First-principles data

We ran RPBE//r²SCAN+rVV10 on hydroxylated monoclinic ZrO2(001), with 7.5 bridging OH per nm², after replacing 5.6 OH per nm² by Br (1.07 nm² cell) and found that its shift of the vacuum level from the unmodified surface, relative to the potential deep in the slab is 1.50 eV. We ran rev-vdW-DF2//r²SCAN+rVV10 on the etch step (*N)SiF3 + H(g) → *N• + SiHF3(g) (H• breaking the last Si-N back bond, from the Si side; once the site has reacted with 2 HF) on β-Si3N4(0001) with NH2 and NH coverages of 6.0 and 6.0 nm⁻² (1.50 nm² cell) (remark: not checked against measurements) and found that its reactant adsorption energy (negative if bound) is -0.15 eV, its ΔE_rxn with reactants and products at infinite separation is 0.43 eV, its reaction energy from separated reactants to adsorbed products is 0.12 eV and its desorption energy of the gas-phase product is 0.31 eV. We ran PBEsol on a perovskite (BaZrO3)_8 cell with Y occupying 1 and Ta occupying 1 of the Zr positions (lowest arrangement found, stress-free, space group P4/m, pseudocubic axes a ≤ b ≤ c, single domain at 0 K and fixed strain) (remark: the same calculation in r2SCAN+rVV10 missed its lab check; its force constants are noisier than usual) and found that its isotropic average of the static dielectric tensor is 70.1, its total (electronic + ionic) dielectric constant along a is 80.8, its static dielectric constant along b is 80.8 and its c-axis static κ is 48.7. We ran r²SCAN on a Ga atom (neighbours O at 1.80, 1.83, 1.88 and 1.89 Å; nearest metal Ga at 3.07 Å; 4.41 Å from the defect) at an O vacancy with one H 2.3 Å away (charge 0; as H on metal; the missing O was bonded to 3 Ga; the metals nearest to the vacant site are Ga at 1.6 Å, Ga at 1.7 Å, Ga at 1.9 Å, Zn at 3.2 Å and Ga at 3.3 Å) in amorphous gallium zinc oxide with an atomic Ga:Zn ratio of 5:1 (remark: not checked against measurements; a learned potential made the glass; this method's Ga and In couplings were 30 to 70% too small in two measured radicals; the isotropic part lacks core polarization; this form is never the stable one in HSE06) and found that its a_iso for ⁶⁹Ga is 213 MHz, its ⁶⁹Ga principal HFCC (smallest in magnitude) is 205 MHz, its intermediate-magnitude ⁶⁹Ga A-tensor principal component is 205 MHz and its ⁶⁹Ga hyperfine coupling Azz (largest-magnitude principal value) is 229 MHz. We ran r²SCAN on interstitial O in amorphous In-Ga-Zn oxide (In:Ga:Zn = 3:2:1) (at a site where it rests at charge 0 as a peroxide ion, with O bonded to In at 2.13 Å, In at 2.27 Å, and O bonded to In at 2.23 Å, In at 2.25 Å, In at 2.34 Å, Fermi level at the conduction band minimum, against ½O2) (remark: a learned potential made the glass; not checked against measurements, and a related check on crystals missed; one site in one model) and found that its formation energy in charge state -2 is -0.81 eV. When the Al(C2H5)2Cl···HCl precursor complex on the gas-phase protolysis pathway to Al(C2H5)Cl2 + C2H6 (singlet) is calculated with ωB97X-D3(BJ), the r_Al–C (bond cleaved in the reaction) is 1.95 Å, the Al–C Mayer BO (bond cleaved in the reaction) is 1.05, the r_H–Cl (bond cleaved in the reaction) is 1.29 Å, the H–Cl Mayer BO (bond cleaved in the reaction) is 0.93, the Al-Cl bond distance (bond that forms during the reaction) is 2.64 Å and the Al-Cl Mayer bond order (bond formed by the reaction) is 0.31. We ran HSE06 on r²SCAN geometries on a Zn atom (bonded to 5 O at 1.92 to 2.26 Å) in amorphous gallium zinc oxide with an atomic Ga:Zn ratio of 2:1 (defect-free, quenched sample 6) (remark: such values missed their lab check; a learned potential made the glass) and found that its electric quadrupole interaction constant C_Q(⁶⁷Zn) is -23.6 MHz. We ran PBE0-D3(BJ) on r²SCAN+rVV10 geometries on the reaction Si-Si + H2 → Si-H + H-Si of one molecule with one Si-Si bond in Si44O66 model of amorphous SiOₓ with x = 1.5 (at one 2.36 Å bond picked for a low transition state and for a low product, with the attacked Si bonded to 2 O and 2 Si, and the leaving Si to 2 O and 2 Si at angles of 100°, 101° and 108° to the bond) (remark: barely checked against measurements; the glass is a bond-switching model; other bonds change too; probably about 0.2 eV too low, to judge by coupled cluster on molecules; the highest of 2 saddles) and found that its energy of the activated complex relative to the free gas and the bare glass is 1.76 eV and its activation energy relative to the molecule's lowest-energy state next to the bond is 1.49 eV. When layered hexagonal AlN alloyed with Ca and Ti (16.7% and 16.7% of the cation sublattice, respectively), flat layers imposed (clamped to the wurtzite phase's (0001) plane at -2% biaxial strain, one quasi-random Al32Ca8Ti8N48 cell) is calculated with HSE06 on r²SCAN+rVV10 geometries (remark: this method missed its lab check), the theoretical band gap (counting any defect levels) is 1.72 eV. When HfO2 (polar orthorhombic Pca2₁) doped with Gd on 6.25% of the cation sublattice and charge-balanced by vacancies on 1.56% of O sites (clamped to the polar phase's (111) plane at -1% biaxial strain, in its own lowest orientation, one quasi-random Hf30Gd2O63 cell) is calculated with r²SCAN+rVV10, the V/N_cation is 33.21 Å3 and the (σxx + σyy)/2 with z along the plane normal, tensile positive is -3.8 GPa. When a Zn atom (bonded to 5 O at 2.01 to 2.19 Å) in amorphous indium gallium zinc oxide with an atomic ratio of In:Ga:Zn = 5:1:6 (defect-free, quenched sample 5) is calculated with HSE06 on r²SCAN geometries (remark: such values missed their lab check; a learned potential made the glass), the electric quadrupole interaction constant C_Q(⁶⁷Zn) is 7.1 MHz. When a free-standing (0001) film of 7 cation layers cut from wurtzite (P63mc) AlN (2×2 cell, with 3 × (OH⁻ added on the positive face and H⁺ added on the negative face), doped with 1 Sc for Al per 33 Å² cell, dopants in the outermost cation layer at the polarization's positive face) is calculated with r²SCAN+rVV10 (remark: not checked against measurements; includes a lasting rearrangement of the host; sensitive to the arrangement of H; the k-mesh can miss a band edge), the ionization potential E_vac − E_VBM at the positively polarized surface is 5.28 eV, the ionization energy of the negative polar surface is 3.36 eV, the Eea (positively polarised face) is 2.71 eV, the electron affinity E_vac − EC on the side with negative bound polarization charge is 0.79 eV and the theoretical band gap (counting any surface states) is 2.57 eV. When an O atom (bonded to 3 In and 1 Zn at 2.08 to 2.27 Å) in amorphous In-Zn oxide (In:Zn = 2:1) (defect-free, quenched sample 5) is calculated with r²SCAN (remark: such values missed their lab check; a learned potential made the glass), the C_Q(¹⁷O) is 1.81 MHz and the asymmetry parameter of the nuclear quadrupole interaction is 0.69. We ran r²SCAN+rVV10 on the Mn_Co substitutional defect at the coincidence interface of CoSi2(111) terminated by Si and two graphene layers (one solute atom per 1.10 nm², matched at 3:7 surface cells, rotated by 10.9°, graphene strained by 0.1% and 0.1%) (remark: the same calculation in r2SCAN missed its lab check; an idealized interface, with no sites tried inside the graphene) and found that its solute-induced change in the work of separation per solute atom in the Rice-Wang model, solute on the CoSi2 side after fracture (negative = embrittling) is -0.01 eV and its change in work of separation per unit area, solute on the CoSi2 fracture surface is 0.00 J m⁻². We ran HSE06 on r²SCAN geometries on an O atom (bonded to 1 Ga and 2 Zn at 1.87 to 1.96 Å) in amorphous indium gallium zinc oxide with an atomic ratio of In:Ga:Zn = 1:3:6 (defect-free, quenched sample 7) (remark: such values missed their lab check; a learned potential made the glass) and found that its C_Q(¹⁷O) is 5.05 MHz. We ran RPBE//rev-vdW-DF2 on the surface reaction Pt(CH3)2(CO)2(ads) + O(ads) → Pt(CH2)(CH3)(CO)2(ads) + OH(ads) on Pt(111) and found that its activation energy relative to the separately adsorbed reactants is 1.77 eV.